Computed values

| Compound | System | Functional | Remark | 298 K reaction entropy at 1 bar [J/(mol K)] | ΣZPE(products) − ΣZPE(reactants) [kJ/mol] |
|---|---|---|---|---|---|
| gas-phase ligand exchange Cu(Me-amd) + SiH3N(CH3)2 → Cu(N(CH3)2) + SiH3N(C(CH3)(NCH3))(CH3) | Me-amd: N,N'-dimethylacetamidinate | ωB97X-D3(BJ) | - | -7.8 | 1.2 |
| gas-phase reaction Al(CH3CH(CH3)O)(CH3)2 + Si(O)(OSiH3)3 → Al(CH3CH(CH3)O)(CH2)(CH3) + Si(OH)(OSiH3)3 | second reactant: a molecular model of a non-bridging oxygen, which is an Si-O radical; surface modeled: silica | ωB97X-D3(BJ) | the pair has a much lower bound form, so the molecule may stay on the site instead | -12.6 | -1.9 |
| bimolecular gas-phase O-transfer step from MoOCl3 + CO to MoCl3 + CO2 | - | ωB97X-D3(BJ) | - | -13.7 | 8.1 |
| gas-phase reaction MoOF4 + Si(OSiH3)3 → MoOF3 + SiF(OSiH3)3 | second reactant: a molecular model of an E′ centre, which is a threefold Si with an unpaired electron; surface modeled: silica | ωB97X-D3(BJ) | - | 7.8 | 1.6 |
| the gas-phase reaction Al(CH3CH(CH3)O)(CH3)2 + Si(O)(OSiH3)2 → Al(OSi(OSiH3)2(OCH(CH3)2))(CH3)2 | second reactant: a molecular model of a silanone, which is an Si=O; surface modeled: silica | ωB97X-D3(BJ) | the new group bends back onto the metal, which a surface may not allow | -220.4 | 10.8 |
| the gas-phase oxygen transfer RhCl(PF3) + N2O → RhOCl(PF3) + N2 | - | ωB97X-D3(BJ) | - | 7.3 | -7.5 |
| the gas-phase protolysis SiCl4 + CH3CH(CH3)OH → SiCl3OCH(CH3)2 + HCl | - | ωB97X-D3(BJ) | - | -17.3 | -9.4 |
| ligand-exchange pathway from NbF5 + BCl3 to NbClF4 + BCl2F in the gas phase | - | ωB97X-D3(BJ) | - | 16.8 | 1.7 |
| ligand-exchange pathway from ScBr3 + BH3 to ScHBr2 + BH2Br in the gas phase | - | ωB97X-D3(BJ) | - | 29.5 | -3.8 |
| gas-phase addition Ta((CH3)3CN)(N(CH3)2)3 + BH3 → TaH(BH2NC(CH3)3)(N(CH3)2)3 | - | ωB97X-D3(BJ) | - | -174.8 | 18.3 |
| gas-phase formation of Ta(SiH3)Br4 and HBr from TaBr5 and SiH4 by silylation | - | ωB97X-D3(BJ) | - | 16.7 | -2.3 |
| gas-phase oxidative addition Ir(MeCp) + SiH2Cl2 → IrH(SiHCl2)(MeCp) | - | ωB97X-D3(BJ) | - | -195.6 | 8.3 |
| gas-phase reaction Ru(EtCp)(dmpd) + C6H5OH → Ru(OC6H5)(EtCp) + Hdmpd | second reactant: a molecular model of a phenolic hydroxyl; surface modeled: an oxidised carbon mask, or a resist; Hdmpd: 2,4-dimethyl-1,3-pentadiene, dmpd: 2,4-dimethylpentadienyl | ωB97X-D3(BJ) | the new group bends back onto the metal, which a surface may not allow | 39.6 | -8.0 |
| the gas-phase reaction HfCp2Cl2 + Si(NH2)3 → HfCp2Cl + SiCl(NH2)3 | second reactant: a molecular model of a K centre, which is a threefold Si with an unpaired electron; surface modeled: silicon nitride | ωB97X-D3(BJ) | - | 4.7 | 1.9 |
| gas-phase insertion pathway from RhCl(PF3)2 + SiH2 to Rh(SiH2Cl)(PF3)2 | - | ωB97X-D3(BJ) | - | -157.7 | 15.8 |
| the gas-phase reaction SiCl(CH3)3 + Si(O)(OSiH3)2 → Si(CH3)3(OSiCl(OSiH3)2) | second reactant: a molecular model of a silanone, which is an Si=O; surface modeled: silica | ωB97X-D3(BJ) | - | -169.4 | 6.3 |